First-principles data

compound	symmetry	functional	result
Hg2MgTe3	Cc	GGA-PBEsol	G_VRH 12.96 GPa; Young's modulus E in the Hill approximation 35.05 GPa; Poisson's ratio (Voigt–Reuss–Hill average) 0.353; longitudinal acoustic velocity (polycrystalline average) 2.950 km s⁻¹; polycrystalline shear wave velocity 1.407 km s⁻¹
K5H4Br	R-3m	PET-MAD-S 1.6 (machine-learned potential)	G_VRH 10.86 GPa; Young's modulus E in the Hill approximation 25.96 GPa; elastic modulus C11 27.14 GPa; elastic modulus C12 6.78 GPa; elastic modulus C13 8.80 GPa; elastic modulus C33 24.85 GPa
ordered Ta0.5Nb0.5Co2	P-3m1	PET-OMat-S (machine-learned potential)	G_VRH 96.49 GPa; Young's modulus E in the Hill approximation 250.5 GPa; elastic modulus C11 366.0 GPa; elastic modulus C12 137.5 GPa; elastic modulus C13 127.6 GPa; elastic modulus C33 344.6 GPa
LiAuBaGe2	I-4m2	SevenNet-0 (machine-learned potential)	G_VRH 16.31 GPa; Young's modulus E in the Hill approximation 43.77 GPa; elastic modulus C11 71.84 GPa; elastic modulus C12 22.39 GPa; elastic modulus C13 40.69 GPa; elastic modulus C33 65.54 GPa